DFT results

With optB88-vdW, we obtain for HfMoAs<sub>4</sub>(010) surface (Cm) (8.4 Å film) (remark: doubtful: it includes the strain energy of another functional's geometry) a surface energy σ of 1.56 J m⁻².
With GGA-PBE, we obtain for TiNbCu<sub>2</sub>(001) surface (P2/m) (8.8 Å film) (remark: doubtful: it includes the strain energy of another functional's geometry) a surface energy σ of 1.94 J m⁻².
With WC, we obtain for VW<sub>2</sub>Si<sub>6</sub>(001) surface (Fmmm) (20.4 Å film) (remark: doubtful: it includes the strain energy of another functional's geometry) a surface energy σ of 2.58 J m⁻².
With rigid-ion Morse (force field), we obtain for the (11-20) surface of geikielite (MgTiO3) (R-3) (10.1 Å film) a surface energy σ of 1.77 J m⁻².
Calculations on ordered In<sub>0.5</sub>Al<sub>0.5</sub>Sb(11-20) surface (R3m) (6.8 Å film) with revTPSS (remark: doubtful: it includes the strain energy of another functional's geometry) yield a surface energy σ of 0.47 J m⁻².
With PW91, we obtain for the (10-10) facet of molybdenum monocarbide (MoC) (P6<sub>3</sub>/mmc) (5.0 Å film) (remark: doubtful: it includes the strain energy of another functional's geometry) a surface energy σ of 2.29 J m⁻².
Calculations on Cu<sub>5</sub>Al(100) surface (C2/m) (12.7 Å film) with EAM (force field) yield a surface energy σ of 1.30 J m⁻².
Calculations on PdAu(11-20) surface (R-3m) (10.1 Å film) with GGA-PBE yield a surface energy σ of 1.25 J m⁻².
Calculations on FeNiB<sub>2</sub>(100) surface (Pmn2<sub>1</sub>) (9.2 Å film) with PET-MAD-S 1.6 (machine-learned potential) yield a surface energy σ of 3.08 J m⁻².
Calculations on LaOs<sub>2</sub>Si<sub>2</sub>(100) surface (I4/mmm) (8.4 Å film) with MACE-MPA-0 (machine-learned potential) yield a surface energy σ of 1.86 J m⁻².
Calculations on epsilon-Ag<sub>3</sub>Sn(100) surface (7.2 Å film) with r²SCAN (remark: doubtful: it includes the strain energy of another functional's geometry) yield a surface energy σ of 0.67 J m⁻².
With AM05, we obtain for ordered W<sub>0.8</sub>Mo<sub>0.2</sub>(0001) surface (R-3m) (18.2 Å film) (remark: doubtful: it includes the strain energy of another functional's geometry) a surface energy σ of 4.07 J m⁻².